First-principles data

Q: What does B2GP-PLYP-D3(BJ)//ωB97X-D3(BJ) give for electron-impact cracking of Co(CO)2(NO)(NH3) gas to Co(CO)2(NO)⁺ + NH3 + 2e⁻ (remark: not checked against measurements)?
A: The 0 K thermochemical threshold energy is 8.34 eV.

Q: What does PBE0-D3(BJ)//ωB97X-D3(BJ) give for the gas-phase DI process e⁻ + Pd(O2CH) → Pd + O2CH⁺ + 2e⁻ accompanied by isomerization of the fragment ion (remark: not checked against measurements)?
A: The 0 K thermochemical threshold energy is 10.56 eV.

Q: What does r2SCAN-D4//ωB97X-D3(BJ) give for the ionizing collision of an electron with a free PtF3 molecule producing PtF2 + F⁺ + 2e (remark: not checked against measurements)?
A: The 0 K thermochemical threshold energy is 19.96 eV.

Task: estimate the ωB97M-V//ωB97X-D3(BJ) result for the gas-phase dissociative ionization e⁻ + SnCl4(NMe3) → SnCl3(NMe3) + Cl⁺ + 2 e⁻ (remark: not checked against measurements).
Answer: 0 K thermochemical threshold energy 16.35 eV

Task: estimate the r2SCAN-D4//ωB97X-D3(BJ) result for the electron-impact fragmentation of GaFBr gas into the cation GaF⁺ and the atomic anion Br⁻ (remark: not checked against measurements).
Answer: 0 K thermochemical threshold energy 8.75 eV

Task: estimate the r2SCAN-D4//ωB97X-D3(BJ) result for the gas-phase EI fragmentation SiHCl2 + e⁻ → [SiHCl]⁺ + Cl + 2e⁻ (remark: not checked against measurements).
Answer: 0 K thermochemical threshold energy 12.58 eV

Q: What does CCSD(T)//ωB97X-D3(BJ) give for the ionizing collision of an electron with a free TaFCl3 molecule producing TaFCl2 + Cl⁺ + 2e (remark: not checked against measurements; a ground state's spin is unsure)?
A: The 0 K thermochemical threshold energy is 17.08 eV.

Q: What does ωB97M-V//ωB97X-D3(BJ) give for the electron-induced heterolysis HNO3 → NO2⁺ + OH⁻ in the gas phase (parent molecule: nitric acid) (remark: not checked against measurements)?
A: The 0 K thermochemical threshold energy is 10.05 eV.